DFT results

[DFT (PBEsol)] cubic BN, complex formed by a B vacancy defect and a Ti dopant on a B site (Vac_B–Ti_B), in the lowest-energy configuration along its migration path (remark: not checked against measurements): trace of the relaxation volume tensor for q = -2, EF at the VBM = 11.1 Å^3, relaxation volume ΔV_rel of the -2 charge state, Fermi energy at the conduction band edge = 10.2 Å^3
[DD-r²SCAN] HfZrO4 (Pc), complex formed by a Ta dopant on a Hf site and a N dopant on an O site (Ta_Hf–N_O), ordered alloy, ground-state structure in each charge state (remark: not checked against measurements): trace of the relaxation volume tensor for q = -1, EF at the VBM = 1.6 Å^3, relaxation volume ΔV_rel of the -1 charge state, Fermi energy at the conduction band edge = -0.5 Å^3
[hybrid DFT (HSE06)] hexagonal GaN, complex formed by an interstitial F atom and a Mn dopant on a Ga site (F_i–Mn_Ga), global-minimum configuration found for each charge state (remark: not checked against measurements): V_rel (q = 0) = 6.9 Å^3, strain derivative of the formation energy in charge state 0 under tensile biaxial strain in the (001) plane = -83 meV/%, minimum ∂E_form/∂ε over orientations, uniaxial tension along [100] with lateral relaxation, charge state 0 = -38 meV/%, dE_f/dε for uniaxial stress ∥ [100] (ε > 0 in tension, q = 0, max. over orientations) = -10 meV/%
[hybrid DFT (HSE06)] 4H-SiC, complex formed by a vanadium dopant on a Si site and a C antisite on the Si site, global-minimum configuration found for each charge state (remark: not checked against measurements): trace of the relaxation volume tensor for q = -1, EF at the VBM = -4.2 Å^3, relaxation volume ΔV_rel of the -1 charge state, Fermi energy at the conduction band edge = -4.5 Å^3, formation energy shift per percent of tensile biaxial (001) strain, q = -1, at EF = EV = 101 meV/%, strain sensitivity of the defect formation energy under [100] uniaxial tensile stress, signed minimum over orientations (q = -1, Fermi level at VBM) = 13 meV/%, maximum strain derivative of the defect formation energy over orientations, uniaxial tension along [100], charge state -1, Fermi level at the VBM = 57 meV/%
[hybrid DFT (HSE06)] monoclinic HfO2 (P21/c), complex formed by a La dopant on a Hf site and a F dopant on an O site (La_Hf–F_O), global-minimum configuration found for each charge state (remark: not checked against measurements): trace of the relaxation volume tensor for q = +1, EF at the VBM = 13.9 Å^3, relaxation volume ΔV_rel of the +1 charge state, Fermi energy at the conduction band edge = 13.9 Å^3
[DFT (r2SCAN)] cubic Sc2O3 (Ia-3), Zr on Sc's site next to Zr on Sc's site, in its lowest form at each charge (remark: not checked against measurements): V_rel (q = 0) = 6.3 Å^3, lowest (most negative or least positive) strain derivative of the formation energy among defect orientations, (001) biaxial tension, q = 0 = -87 meV/%, upper bound over defect orientations of the formation energy change per unit tensile biaxial strain in the (001) plane, defect charge 0 = -70 meV/%, minimum ∂E_form/∂ε over orientations, uniaxial tension along [110] with lateral relaxation, charge state 0 = -52 meV/%, dE_f/dε for uniaxial stress ∥ [110] (ε > 0 in tension, q = 0, max. over orientations) = -14 meV/%
[hybrid DFT (HSE06)] diamond-cubic Ge (Fd-3m), complex formed by a substitutional C impurity and a substitutional Al impurity (C_Ge–Al_Ge), global-minimum configuration found for each charge state: trace of the relaxation volume tensor for q = -1, EF at the VBM = -27.1 Å^3, relaxation volume ΔV_rel of the -1 charge state, Fermi energy at the conduction band edge = -35.2 Å^3, formation energy shift per percent of tensile biaxial (001) strain, q = -1, at EF = EV = 159 meV/%, strain coefficient of the formation energy for uniaxial stress along [110], tension positive, charge state q = -1, EF = VBM = 78 meV/%
[hybrid DFT (HSE06)] theta-Al2O3, interstitial Fe atom (Fe_i), in the lowest-energy configuration along its migration path (remark: a rival form or path lies close; not checked against measurements): trace of the relaxation volume tensor for q = +3, EF at the VBM = 16.5 Å^3, relaxation volume ΔV_rel of the +3 charge state, Fermi energy at the conduction band edge = 38.3 Å^3